Within DFT-LDA, the (11-20) face of ordered AlP0.5As0.5 (space group R3m, no. 160) (slab thickness = 6.0 Å) (remark: doubtful: it includes the strain energy of another functional's geometry) is found to have a surface energy of 1.05 J/m².

The (001) face of Hg (space group Im-3m, no. 229) (slab thickness = 9.4 Å) was studied in r²SCAN+D3(BJ) (remark: doubtful: it includes the strain energy of another functional's geometry), where its surface energy equals 0.46 J/m².

The (111) face of fcc Cu (slab thickness = 4.1 Å) was studied in DFT-LDA (remark: doubtful: it includes the strain energy of another functional's geometry), where its surface energy equals 1.76 J/m². In the lab, Cu (Fm-3m) shows a mean surface energy of 1.65 J/m² (solid-vapor).

V(Te)⁰ (next to 5 Bi and 1 Sb) in a sheet of Bi3SbSe3Te3 (20-atom supercell, elemental reference states) was studied in PET-OMat-S (machine-learned potential), where its defect formation energy equals 1.72 eV.

MgCdSi2As4 (space group I-4, no. 82) was studied in WC, where its longitudinal speed of sound in a polycrystal equals 4.922 km/s, its transverse speed of sound in a polycrystal equals 2.617 km/s and its elastic Debye temperature equals 301.8 K.

V(Zn)⁰ in Zn2SiO4 phase II (supercell of 28 atoms) was studied in DFT (PBEsol), where its mean outward shift of the defect site's first shell of neighbours equals 0.095 Å and its largest shift of a host atom equals 0.110 Å.

Within r2SCAN meta-GGA, RbSrCl3 (space group P4/mbm, no. 127) is found to have a lattice constant a of 7.714 Å, a lattice constant c of 5.714 Å, a density of 2.730 g/cm³, a mean distance to the nearest neighbour of 2.969 Å and a mean distance from Rb to its 8 nearest neighbours of 3.635 Å.

The (001) face of alpha-cristobalite-like CO2 (slab thickness = 4.2 Å) was studied in HSE06 hybrid DFT, where its electron affinity equals 3.16 eV.

The (110) face of CoNiCdGe (space group P4mm, no. 99) (slab thickness = 8.0 Å) was studied in MACE-MPA-0 (machine-learned potential), where its surface energy equals 0.96 J/m².

KRbWCl6 (space group F-43m, no. 216) was studied in r2SCAN meta-GGA, where its density of states within about 0.4 eV of the Fermi level equals 0.820 states/eV per atom and its highest zone-centre vibration of the computed cell equals 354.5 cm⁻¹.

BaLiAgGeSe4 (space group I-4, no. 82) was studied in MACE-MPA-0 (machine-learned potential), where its volume equals 26.8 Å³ per atom.

V(Ta)⁰ (site 1 of 2) in Ta3Ti2C5 (space group C2/m, no. 12) (30-atom supercell, elemental reference states) was studied in DFT (PBEsol), where its defect formation energy equals 6.24 eV.

Within RPBE, the (11-20) face of Ga2AlN3 (space group P3m1, no. 156) (slab thickness = 6.4 Å) (remark: doubtful: it includes the strain energy of another functional's geometry) is found to have a surface energy of 1.66 J/m².

V(Zr)⁰ in ordered Hf0.6Zr0.4N (space group C2/m, no. 12) (supercell of 30 atoms) was studied in DFT (PBEsol) (remark: doubtful: it relaxed to a cell whose proportions differ from the given one's by over 8%), where its density of states within about 0.4 eV of the Fermi level equals 0.258 states/eV per atom.

The (11-20) face of ordered Cd0.5Hg0.5S (space group P3m1, no. 156) (slab thickness = 6.3 Å) was studied in HSE06@PBE, where its calculated band gap equals 2.43 eV.

Within DFT (PBEsol), the (11-20) face of ordered Hf0.5Zr0.5C (space group R-3m, no. 166) (slab thickness = 8.2 Å) is found to have a surface energy of 3.72 J/m².

Within DFT (PBE), PtNiAl3 (space group P3m1, no. 156) is found to have a volume of 15.1 Å³ per atom.

Within DFT (PBEsol), Th8Cd3Cu (space group P422, no. 89) is found to have a longitudinal speed of sound in a polycrystal of 3.154 km/s, a transverse speed of sound in a polycrystal of 1.583 km/s and an elastic Debye temperature of 175.5 K.

Within DFT (PBEsol), the (100) face of ordered PdGe0.5Si0.5 (space group Pmn21, no. 31) (slab thickness = 5.1 Å) is found to have a surface energy of 1.38 J/m².

NiP2O6 (space group P-31m, no. 162) was studied in r2SCAN meta-GGA (remark: not the ground state), where its largest spin moment on one atom equals 1.732 μB.

In(Ag) in γ-CuTi-type TiAg (6.25% In doping) was studied in DFT (PBEsol), where its density of states within about 0.4 eV of the Fermi level equals 0.579 states/eV per atom.

Within SevenNet-0 (machine-learned potential), a two-dimensional crystal of VCrO2Cl2 is found to have a mean in-plane Young's modulus of the sheet of 69.04 N/m and an energy of mixing from CrOCl and VOCl as such sheets of 17.44 meV/atom.

The (110) face of Mo6C5 (space group C2/m, no. 12) (slab thickness = 8.9 Å) was studied in DFT (PBE), where its mean distance to the nearest neighbour equals 2.014 Å, its distance between the film's outermost nuclei equals 7.475 Å and its shortest distance between two atoms equals 1.951 Å.

The (010) face of TiW (space group Cmmm, no. 65) (slab thickness = 9.0 Å) was studied in DFT (PBEsol), where its surface energy equals 2.67 J/m².